compound  space group  system  functional  result
Au  Im-3m  (311) surface, 3.4 Å film  HISS  mean density of states in a window of roughly ±0.2 eV centred on EF 0.308 states/eV per atom
AgSO4  I-4  (100) surface, 8.8 Å film  GGA-PBEsol  surface energy γ 0.1 J/m²